YbReMnSb₂ (#156) by RPBE -> density of states N(E) averaged over approximately E_F ± 0.2 eV 0.976 states/eV per atom, spin polarisation of the electronic states near the Fermi level 50.54 %, max. atomic spin moment m_s 3.193 μB
rocksalt hafnium(III) nitride (#225), (001) plane strained biaxially by +2.4%, remaining dimensions unchanged by optB88-vdW -> density of states N(E) averaged over approximately E_F ± 0.2 eV 0.315 states/eV per atom, average v_F 10.53 10⁵ m/s, E_strain 27.11 meV/atom, mean in-plane stress (negative in compression) 14.61 GPa
Mn2FeCo (Pmm2), -2% uniaxial strain along [001] by LDA (remark: doubtful) -> density of states N(E) averaged over approximately E_F ± 0.2 eV 1.171 states/eV per atom, average v_F 2.717 10⁵ m/s
FePtAuNi (#47), cell parameters taken from FePtPdNi by PBE -> density of states N(E) averaged over approximately E_F ± 0.2 eV 0.985 states/eV per atom, average v_F 2.678 10⁵ m/s, spin polarisation of the electronic states near the Fermi level -68.65 %, max. atomic spin moment m_s 3.090 μB
FeCoB₂ (#11), +2.4% (010) biaxial strain by vdW-DF-C09 (remark: doubtful: the average over energy may be far from the value at the Fermi level itself, and can even change the other way) -> density of states N(E) averaged over approximately E_F ± 0.2 eV 0.514 states/eV per atom
TiMoN (#109), (001) plane strained biaxially by +1.6%, remaining dimensions unchanged by PBE -> density of states N(E) averaged over approximately E_F ± 0.2 eV 0.943 states/eV per atom, E_strain 10.91 meV/atom, mean in-plane stress (negative in compression) 8.588 GPa
SnMgS2 (P4/mmm) by LDA -> density of states N(E) averaged over approximately E_F ± 0.2 eV 0.059 states/eV per atom
WPCl (#187) by LDA -> density of states N(E) averaged over approximately E_F ± 0.2 eV 0.652 states/eV per atom
CsScBr₂Cl (#123), (110) plane strained biaxially by +2.25%, remaining dimensions unchanged by PBE -> density of states N(E) averaged over approximately E_F ± 0.2 eV 0.591 states/eV per atom
Pt₃PdSi₄ (#6), uniaxial strain ∥ [100]: -0.75% by PBEsol -> density of states N(E) averaged over approximately E_F ± 0.2 eV 0.231 states/eV per atom, E_strain 0.404 meV/atom, stress along the uniaxial loading direction (positive for tension) -1.409 GPa
L12 MnNi3 (Pm-3m) by PBE -> density of states N(E) averaged over approximately E_F ± 0.2 eV 1.006 states/eV per atom, average v_F 2.403 10⁵ m/s, spin polarisation of the electronic states near the Fermi level 5.13 %, max. atomic spin moment m_s 3.131 μB [experiment: ordered moment 3.18 μB (Cu3Au type, ordered, for Mn, 298 K, neutron diffraction)]
PVO4 (Cmmm), on the lattice of PNbO4 by PBEsol -> density of states N(E) averaged over approximately E_F ± 0.2 eV 0.384 states/eV per atom, spin polarisation of the electronic states near the Fermi level 79.22 %
CdSb (Fm-3m) by PBEsol -> density of states N(E) averaged over approximately E_F ± 0.2 eV 0.522 states/eV per atom, average v_F 10.94 10⁵ m/s
Nb₃Mo₃PtAl (#25), uniaxial strain ∥ [100]: -1% by PW91 -> density of states N(E) averaged over approximately E_F ± 0.2 eV 1.131 states/eV per atom
CoZnAsBr (R3m) by PBEsol -> density of states N(E) averaged over approximately E_F ± 0.2 eV 0.355 states/eV per atom, average v_F 3.577 10⁵ m/s
antiperovskite Sc₃SnC by AM05 -> density of states N(E) averaged over approximately E_F ± 0.2 eV 0.484 states/eV per atom
Rh₂NiCu (#8) by LDA -> density of states N(E) averaged over approximately E_F ± 0.2 eV 1.459 states/eV per atom, average v_F 2.049 10⁵ m/s
Ti3CN2 (Immm), +2.4% biaxial strain in the (010) plane by PBE -> density of states N(E) averaged over approximately E_F ± 0.2 eV 0.377 states/eV per atom
scandium monogermanide (#225) by PBEsol -> density of states N(E) averaged over approximately E_F ± 0.2 eV 0.822 states/eV per atom, average v_F 5.330 10⁵ m/s
vanadyl molybdate, two-dimensional structure, +1% in-plane uniaxial strain perpendicular to the shortest lattice vector by PBEsol -> density of states N(E) averaged over approximately E_F ± 0.2 eV 0.223 states/eV per atom, spin polarisation of the electronic states near the Fermi level 25.36 %, E_strain 0.406 meV/atom, in-plane uniaxial stress (+ tensile, − compressive) 0.551 N/m
CuC₂N₂S₂ (#2), +1% (010) biaxial strain by vdW-DF-cx -> density of states N(E) averaged over approximately E_F ± 0.2 eV 0.292 states/eV per atom, E_strain 0.170 meV/atom, mean in-plane stress (negative in compression) 0.232 GPa
ScTaIn2As2 (F222) by PBEsol -> density of states N(E) averaged over approximately E_F ± 0.2 eV 0.472 states/eV per atom
NbMoS₃Se (#156) by r2SCAN -> density of states N(E) averaged over approximately E_F ± 0.2 eV 0.437 states/eV per atom
CdGePSb (R3m), on the lattice of CdGePAs by r2SCAN (remark: doubtful) -> density of states N(E) averaged over approximately E_F ± 0.2 eV 0.479 states/eV per atom